DFT results

- clean In0.5Ga0.5As(110) surface, surface Ga atom (bonded to 3 As, and to Cl of the adsorbate; 0.4 Å below the adsorbate-free surface's top heavy atom) beside reacted Si2Cl6 (split into Cl5Si2 (on As) and Cl (on Ga)), areal coverage of 0.69 per square nanometer: r2SCAN ΔSCF on r2SCAN+rVV10 geometries (remark: its lab check passed, but had no case like this; the alloy is an ordered stand-in; its calibration, in a metal, may not carry over; other products may be lower) Ga 2p3/2 core-level binding energy (CLBE, from the surface's pre-adsorption vacuum level, aligned to one measured peak) 1121.91 eV
- clean GaAs(110) surface, surface Ga atom (bonded to 3 As, and to Cl of the adsorbate; 0.6 Å below the adsorbate-free surface's top heavy atom) beside intact adsorbed Cl2, areal coverage of 0.74 per square nanometer: HSE06 ΔSCF on r2SCAN+rVV10 geometries (remark: its lab check passed, but had no case like this; its calibration, in a metal, may not carry over; at best metastable, as a reacted form is lower) Ga 2p3/2 core-level binding energy (CLBE, from the surface's pre-adsorption vacuum level, aligned to one measured peak) 1122.14 eV
- clean GaN(10-10) surface, surface Ga atom (bonded to 3 N, and to C of the adsorbate; 0.1 Å above the adsorbate-free surface's top heavy atom) beside intact adsorbed AlEt3, areal coverage of 1.01 per square nanometer: HSE06 ΔSCF on r2SCAN+rVV10 geometries (remark: its lab check passed, but had no case like this; its calibration, in a metal, may not carry over; at best metastable, as a reacted form is lower) Ga 2p3/2 core-level binding energy (CLBE, from the surface's pre-adsorption vacuum level, aligned to one measured peak) 1121.70 eV
- F/a-HfO2 at 6.7 F atoms nm⁻², Ga atom (bonded to 3 C, and to O of the surface) of intact adsorbed GaMe3, areal coverage of 0.84 per square nanometer: r2SCAN ΔSCF on r2SCAN+rVV10 geometries (remark: its lab check passed, but had no case like this; one small patch, and a learned potential made the glass; the surface is metastable, as it has a lower form; its calibration, in a metal, may not carry over) Ga 2p3/2 core-level binding energy (CLBE, from the surface's pre-adsorption vacuum level, aligned to one measured peak) 1122.38 eV
- bare (010) β-Ga2O3, surface Ga atom (bonded to 3 O, and to O of the adsorbate; level with the adsorbate-free surface's top heavy atom; one of 2 alike) beside reacted H2O2 (split into O2 (on Ga) and 2 × H (on O)), areal coverage of 0.73 per square nanometer: HSE06 ΔSCF on r2SCAN+rVV10 geometries (remark: its lab check passed, but had no case like this; the surface is metastable, as it has a lower form; its calibration, in a metal, may not carry over; other products may be lower) Ga 2p3/2 core-level binding energy (CLBE, from the surface's pre-adsorption vacuum level, aligned to one measured peak) 1123.53 eV
- non-crystalline InGaZnO4 carrying 6.9 OH per nm² of surface, surface Ga atom (bonded to 5 O; 4.8 Å below the adsorbate-free surface's top heavy atom) beside the adsorbed product of the step O-H* + O-Ta(NMe2)4* → (O)2Ta(NMe2)3* + HNMe2 (earlier: Ta(NMe2)5 binds at O-H and loses NMe2 as HNMe2), areal coverage of 0.86 per square nanometer: r2SCAN ΔSCF on r2SCAN+rVV10 geometries (remark: its lab check passed, but had no case like this; one small patch, and a learned potential made the glass; the surface is metastable, as it has a lower form; its calibration, in a metal, may not carry over; the product may have lower forms) Ga 2p3/2 core-level binding energy (CLBE, from the surface's pre-adsorption vacuum level, aligned to one measured peak) 1121.74 eV
- α-cristobalite SiO2 (101) with silanol number α_OH = 4.9 nm⁻² (single silanols), Ga atom (in C2H6GaN; bonded to N, and to 2 O of the surface) of the adsorbed product of the step O-Ga(NMe2)2* + H → O-Ga(NMe2)* + HNMe2 (earlier: Ga(NMe2)3 monomer binds at O-H and loses NMe2 as HNMe2), areal coverage of 0.61 per square nanometer: PBEsol ΔSCF on r2SCAN+rVV10 geometries (remark: its lab check passed, but had no case like this; its calibration, in a metal, may not carry over; the product may have lower forms; about the mean of a spin-split line) Ga 2p3/2 core-level binding energy (CLBE, from the surface's pre-adsorption vacuum level, aligned to one measured peak) 1123.18 eV